[HSE] LuPb2 (I4/mmm), (001) surface, 11.0 Å film (remark: doubtful): electronic DOS in a window of about ±0.2 eV centered on the Fermi energy = 0.520 states/eV per atom
[HSEsol] Nb5Ru6Pd (Immm, no. 71): calculated VBM–CBM gap = 0.00 eV
[GGA-PBEsol] Ba2Pt6GaGe (R-3m, no. 166), rubidium replacing barium (Rb_{Ba}), 1 in 6: energy of substitution = 2.01 eV
[PET-OMat-S (machine-learned potential)] Au3In4Sb2(100) surface (Immm, no. 71), 9.3 Å film: γ_surf = 0.35 J/m2
[r²SCAN] ordered LiBr0.5I0.5 (Cm, no. 8), selenium replacing bromine (Se_{Br}) (site 1 of 2), 1 in 12: energy of substitution = 2.82 eV
[SevenNet-0 (machine-learned potential)] Hf4CN3 (P4/mmm, no. 123): incompressibility = 249 GPa
[HSEsol] A15 V3Au, bismuth replacing vanadium (Bi_{V}), 1 in 24: electronic DOS in a window of about ±0.4 eV centered on the Fermi energy = 0.772 states/eV per atom
[SG4] ZrTaC(110) surface (C2/m, no. 12), 9.1 Å film (remark: doubtful: it includes the strain energy of another functional's geometry): γ_surf = 2.97 J/m2
[GGA-PBEsol] cadmium carbodiimide (CdCN2) (R-3m, no. 166), ruthenium replacing cadmium (Ru_{Cd}), 1 in 8: energy of substitution = 1.81 eV
[GGA-PBEsol] Ca2NbN3 (Cmc2_1, no. 36), neutral calcium monovacancy (V_{Ca}), 36-atom cell, from the pure elements: defect formation energy = 6.80 eV
[r²SCAN] WNi2 (Immm, no. 71): volume = 12.1 A^3/atom
[optB86b-vdW] lanthanum titanium trioxide (LaTiO3) (C2/m, no. 12), (100) slab, 13.1 Å film: calculated VBM–CBM gap = 0.00 eV [lab value: bulk LaTiO3 (perovskite): band gap 0.2 eV (Mott insulator)]
[HISS] Pd8AuZn2(100) surface (C2/m, no. 12), 13.1 Å film (remark: doubtful: it includes the strain energy of another functional's geometry): γ_surf = 1.56 J/m2
[r²SCAN] La2ZrO5 (Cmcm, no. 63), neutral oxygen monovacancy (V_{O}) (next to 3 La and 1 Zr), 32-atom cell: mean radial shift ⟨Δr⟩ of the defect's first neighbours (negative if inward) = 0.045 angstrom, max. displacement of host atoms = 0.096 angstrom
[BEEF-vdW] CaTaIr(100) surface (P4/nmm, no. 129), 4.5 Å film (remark: doubtful: it includes the strain energy of another functional's geometry): γ_surf = 1.44 J/m2
[r²SCAN] Fe3Ni5 (Cmmm): magnetic moment = 1.54 μB/atom
[MACE-MPA-0 (machine-learned potential)] ordered AlP0.5As0.5 (I-42d, no. 122): volume = 22.0 A^3/atom
[r²SCAN] ordered Mg0.4Zn0.6O (C2, no. 5): mh* (harmonic average over directions) = 1.034 m_e, Voigt–Reuss–Hill shear modulus = 44.52 GPa, Young's modulus (Voigt–Reuss–Hill average) = 120.7 GPa, ν_VRH = 0.355, speed of sound (longitudinal, polycrystalline) = 6.593 km/s, aggregate shear-wave velocity VS = 3.122 km/s
[HSE] Sn3Ge3Si (Imm2, no. 44), neutral silicon self-interstitial (Si_{i}), 28-atom cell, from the pure elements (remark: doubtful: it includes the strain energy of another functional's geometry): defect formation energy = 2.58 eV
[rev-vdW-DF2] Mg2HfPt3(10-10) surface (P-3m1, no. 164), 11.8 Å film: work function Φ = 4.01 eV
[HSEsol] BaMgO2 (P3_121, no. 152): Voigt–Reuss–Hill shear modulus = 43.91 GPa, Young's modulus (Voigt–Reuss–Hill average) = 113.6 GPa, second-order elastic constant C11 = 151.1 GPa, second-order elastic constant C12 = 69.10 GPa, second-order elastic constant C13 = 59.51 GPa, second-order elastic constant C33 = 146.5 GPa
[GGA-PBEsol] Zr4CoNi (I422, no. 97), neutral zirconium monovacancy (V_{Zr}), 24-atom cell, from the pure elements: defect formation energy = 2.67 eV
[PET-MAD-S 1.6 (machine-learned potential)] TaNbAsP (P1, no. 1), silicon replacing phosphorus (Si_{P}) (next to 2 Nb and 4 Ta), 1 in 12: energy of substitution = 1.31 eV
[r²SCAN] Mg2Ir3Zn3 (Amm2, no. 38), silver replacing iridium (Ag_{Ir}) (site 2 of 2), 1 in 9: electronic DOS in a window of about ±0.4 eV centered on the Fermi energy = 0.344 states/eV per atom